DFT results

Task: estimate the r²SCAN result for neutral P_i in monoclinic InAl7P2As6 (Pm) (32-atom supercell).
Answer: maximum host-atom displacement 1.268 angstrom

Q: What does r²SCAN give for neutral Nb_i in tetragonal KBa3Nb4O12 (P4/mmm) (40-atom supercell)?
A: The maximum host-atom displacement is 0.468 angstrom.

Q: What does r²SCAN give for neutral O_i in orthorhombic Pb4SSe2Te (Cmmm) (32-atom supercell)?
A: The maximum host-atom displacement is 0.611 angstrom.

Q: What does r²SCAN give for neutral Cd_i in orthorhombic CdO (Pmmn) (24-atom supercell)?
A: The maximum host-atom displacement is 1.137 angstrom.

Task: estimate the r²SCAN result for neutral Vac_Si (site 6 of 8) in monoclinic GeSi4C2 (Cm) (42-atom supercell).
Answer: maximum host-atom displacement 0.394 angstrom

Task: estimate the GGA-PBEsol result for neutral In_i in monoclinic RbAgInCl6 (C2) (27-atom supercell).
Answer: maximum host-atom displacement 4.204 angstrom

Task: estimate the r²SCAN result for neutral Vac_Se (6-fold site) in orthorhombic SrCaMnSe3 (Cmcm) (36-atom supercell) (remark: not the ground state).
Answer: maximum host-atom displacement 0.309 angstrom

Q: What does r²SCAN+rVV10 give for neutral Se_i in orthorhombic WMoSe3Te (Pmm2) (24-atom supercell) (remark: doubtful: the cells may differ in a second way, such as a distortion that only some of them made, so their differences needn't come from the stated change)?
A: The maximum host-atom displacement is 1.057 angstrom.

Task: estimate the r²SCAN result for neutral Cu_i in rhombohedral GaAl6P7 (R3) (28-atom supercell).
Answer: maximum host-atom displacement 0.070 angstrom

Task: estimate the HSE result for a neutral O interstitial in BaMg2FeH8 (P-3m1) (36-atom cell).
Answer: maximum host-atom displacement 1.041 angstrom

Task: estimate the r²SCAN result for neutral Ar_i in orthorhombic Sr2Rh5Zn5 (Pmmm) (24-atom supercell).
Answer: maximum host-atom displacement 0.562 angstrom

Task: estimate the rVV10 result for neutral H_i in monoclinic MnS2 (Pm) (24-atom supercell).
Answer: maximum host-atom displacement 0.435 angstrom